Calculated properties

PBEsol+D3(BJ) gives SiO2 (P6_322) a computed band gap of 5.82 eV. When SiO2 (amorphous, fused silica) is measured, the band gap is 9.0 eV (298 K).
PBEsol gives MgCdCu4O6 (Cm) a computed band gap of 0.00 eV.